First-principles data

| Formula | Space group | Case | Method | Remark | Result |
|---|---|---|---|---|---|
| wurtzite-structure AlN containing 8.33 at.% zinc and 8.33 at.% silicon relative to total cations | - | (0001) film, equibiaxial strain -2%, one SQS realization (Al40Zn4Si4N48), single polarization domain | r²SCAN+rVV10 | not checked against measurements | elastic constant C11 435 GPa; elastic constant C12 169 GPa; elastic constant C13 112 GPa; elastic constant C33 437 GPa; elastic constant C44 109 GPa |
| H3PO4-mediated Al–O bond scission in the Al2O3 model cluster Al(OH)2(H2O)-OAl(OH)2(H2O) in water | - | 3 additional explicit water molecules, 1 M etchant, alternative to the lowest pathway found, incoming group binds to the metal first | ωB97M-V/C-PCM//B3LYP-D4 | this method missed its lab check; the metal has fewer neighbors than in many solids, so may react far more easily than its film; the metal may hold too few waters; ωB97M-V's barriers on metals are below measured ones; forms with a further bridge, which can be much lower, were left out | Gibbs energy barrier at 25 °C (largest rise from the reactants or any minimum reached first) 66.5 kJ/mol |
| beta-Si3N4 | P63/m | O on N's site next to a vacancy of N, charge 0, on the N site with 3 Si at 1.73 Å and the N site with 3 Si at 1.73 to 1.74 Å, atom: O with 2 Si at 1.65 Å, part of the defect | r2SCAN meta-GGA | the vacancy's electrons may be shared out unevenly | Bader charge of O (ground state) -1.64 e |
| wurtzite-structure AlN with 50% of its cation sites occupied by Sc | - | (0001) layer biaxially strained by +2%, one Al24Sc24N48 quasirandom cell, no configurational averaging | r2SCAN meta-GGA | not checked against measurements | static permittivity perpendicular to c (at fixed strain) 10.66; static permittivity along c (at fixed strain) 23.27 |
| freestanding 2H-phase MoS2 monolayer with two neighboring S vacancies in the same S plane | - | - | r²SCAN+rVV10 | such values missed their lab check | transition level above valence band (0/-1) 1.43 eV; transition level below conduction band (0/-1) 0.33 eV; transition level relative to the vacuum level (0/-1) -4.73 eV; transition level above valence band (-1/-2) 2.34 eV; transition level below conduction band (-1/-2) -0.58 eV; transition level relative to the vacuum level (-1/-2) -3.82 eV |
| C2H5NO2(aq) ⇌ H⁺(aq) + C2H4NO2⁻(aq) | - | ligand, in any protonation state: acetohydroxamate | ωB97M-V/SMD//B3LYP-D4 with no outer waters and a literature proton hydration energy | this method missed its lab check; the method's mean absolute error on like measurements is 3.0 log units | pKa at 25 °C 13.8; standard Gibbs energy of reaction at 25 °C 78.9 kJ/mol |
| Pca21-phase Hf0.5Zr0.5O2 doped with 3.12% La and 3.12% Gd (cation-site basis) and containing 1.56% compensating O vacancies (O-site basis) | - | stress-free, Hf15Zr15LaGdO63 SQS supercell, one configuration | HSE06 hybrid DFT | not checked against measurements; 4f levels left out | calculated band gap (counting any defect levels) 4.98 eV |
| Zn in place of one Al atom 5.8 Å below the Al-terminated RuAl(100) surface | - | - | RPBE on rescaled rev-vdW-DF2 geometries | the same calculation in rev-vdW-DF2 missed its lab check on pure metals | substitution energy (Zn taken from solid Zn, Al returned to solid Al) 1.71 eV |
| OsH3⁺ → H⁺ + OsH2 in the gas phase | - | - | ωB97M-V//ωB97X-D3(BJ) | not checked against measurements | dissociation energy at 0 K 7.98 eV |
| hydrogenated amorphous silicon carbonitride (SiCN:H) with 39% H (modelled as Si36N22C28H54) | - | one NO molecule, at one cell's lowest site, centred 2.24 Å from the nearest atom of the undisturbed glass, closest contact N to H 2.24 Å | r²SCAN on r²SCAN+rVV10 geometries | not checked against measurements; the glass is a bond-switching model; the search can miss sites where the gas takes an electron or reacts | solution energy (from the free gas, negative if bound) -0.08 eV |
| gas-phase dissociation SeH(NMe2)⁻ (in loosely held pieces) → SeH⁻ + NMe2 | - | - | ωB97M-V//ωB97X-D3(BJ) | not checked against measurements | dissociation energy at 0 K 0.36 eV |
| shorted capacitor of (0001)-oriented wurtzite-type AlN with (001)-oriented, MoO2-terminated SrMoO3 electrodes | - | 8 cation planes thick, cubic perovskite SrMoO3 strained to fit the film, single domain | RPBE on r²SCAN+rVV10 geometries | the same calculation in r2SCAN+rVV10 missed its lab check; an electrode reconstructed; an interface reacted; sensitive to spin; includes any change in the interface's bonding | change in the electron barrier on polarization switching (pointing away from the electrode minus toward it) 1.23 eV |
| anatase TiO2 | I41/amd | Cu on Ti's site, charge -2, spin 1/2, about C2v symmetry, nucleus: Ti with 6 O at 1.86 to 2.01 Å, 3.71 Å from the atom with the most spin, mean of 2 alike | PBEsol on HSE06 geometries | not checked against measurements | quadrupole coupling eQVzz/h of ⁴⁷Ti -13.3 MHz |
| gas-phase reaction InH2Br → InH + HBr | - | - | transition-state theory on ωB97M-V//PBE0-D3(BJ) | not checked against measurements | log10 of the high-pressure rate constant in s⁻¹ (200 °C) -7.5; log10 of the high-pressure rate constant in s⁻¹ (300 °C) -3.8; log10 of the high-pressure rate constant in s⁻¹ (400 °C) -1.2 |
| gas-phase dissociation SiMe2(NH2)⁺ → SiMe(NH2)⁺ + CH3 | - | - | ωB97M-V//ωB97X-D3(BJ) | not checked against measurements | dissociation energy at 0 K 4.35 eV |
| aqueous acid attack by H3O⁺ on cluster-modeled SiCN (Si(NH2)3-N(CH3)SiH3) with hydrolytic Si-N bond rupture | - | 3 additional explicit water molecules, 1 M etchant, associative mechanism | r²SCAN-D4/SMD//B3LYP-D4 | this method missed its lab check; in ωB97M-V/SMD it lies below a neighboring minimum, so is no barrier from that side | Gibbs energy of the fifth transition state relative to the separated reactants (H transfer, 25 °C) -75.5 kJ/mol |